Computed values

InGaAl2Se6 (#146) | PBE | cell volume per atom 22.7 Å^3/atom
Ta3C2Si (P63/mmc) | r2SCAN | cell volume per atom 12.8 Å^3/atom